First-principles data

## H-transfer step from adsorbed CH$_3$CHCH$_2$ to the Ru(0001) surface, CH$_3$CHCH$_2$* → CH$_3$CHCH* + H*
r2SCAN+rVV10//rev-vdW-DF2 results
remark: not checked against measurements
ΔE of reaction with adsorbates at infinite separation: -0.39 eV

## the reaction H2O* + O* → 2 OH* on Ni-terminated δ-Ni2Si(100) (axes b < a < c)
optB88-vdW//rev-vdW-DF2 results
remark: not checked against measurements
ΔE of reaction with adsorbates at infinite separation: -0.38 eV

## surface reaction CH$_2$CH* → C$_2$H$_2$* + H* on the Si-terminated MnP-type RhSi(011) surface (axes b < a < c)
optB88-vdW//rev-vdW-DF2 results
remark: not checked against measurements
ΔE of reaction with adsorbates at infinite separation: 0.10 eV

## the reaction Mo(NH2)Cl5* → Mo(NH2)Cl4* + Cl* on Mo/N-terminated β-Mo2N(001)
RPBE//rev-vdW-DF2 results
remark: this method puts whole depositions too far uphill
ΔE of reaction with adsorbates at infinite separation: -2.66 eV

## surface reaction CNH$_2$_ads → NH$_2$_ads + C$_{ads}$ at the Si-terminated (111) surface of CoSi$_2$
r2SCAN+rVV10//rev-vdW-DF2 results
remark: not checked against measurements; the surface itself rearranges
ΔE of reaction with adsorbates at infinite separation: 0.24 eV

## bare α-quartz SiO2(0001), closed by siloxane bridges, reaction Hf(NEtMe)4 → Hf(NEtMe)3* + NEtMe* (dissociative adsorption), 1.44 nm² supercell
r2SCAN+rVV10 results
remark: not checked against measurements; may be largely strain
energy change on going from the separated reactants to the product: 2.43 eV

## Ta$_3$N$_5$ in non-crystalline form, reaction Ta-N + HF → Ta-F + H-N of one molecule with one Ta-N bond, one scissile bond of 1.91 Å chosen for a low-energy product, 4 N around the attacked Ta, 3 Ta around the leaving N at 109° and 133° to the scissile bond
PBE0-D3(BJ) on r2SCAN+rVV10 geometries results
remark: the same calculation in r2SCAN+rVV10 missed its lab check on reaction energies; a learned potential made the glass; other bonds change too; the search is unsure in glasses with a metal; the molecule splits at another bond first; the attacked bond doesn't fully break
reaction energy relative to the gas-phase molecule and the pristine glass (negative = exothermic): -1.86 eV

## reaction TaH3Cp2* → TaH2Cp2* + H* on Si-terminated TaSi2(10-12)
r2SCAN+rVV10//rev-vdW-DF2 results
remark: this method puts whole depositions too far uphill
ΔE of reaction with adsorbates at infinite separation: -1.06 eV